When interstitial O near the a-HfO₂/a-InGaZn₄O₇ interface (0.1 Å into the amorphous InGaZn4O7 from interface 2, bonded to 2 O at charge +2, bonded to 1 Ga + 1 Hf + 1 Zn at charge -2) is calculated with hybrid DFT (HSE06) (remark: one site in one model; the glass itself may hold the carrier; this method missed its lab check; includes rebonding), the vertical transition level relative to the a-InGaZn₄O₇ valence band maximum, q = +1 → 0 is 3.29 eV, the energy gained by relaxing the defect in charge state 0 from the geometry of charge state +1 is 1.57 eV and the offset ΔQ of the potential energy minima in the configuration coordinate diagram, +1/0 is 20.3 amu^½ Å.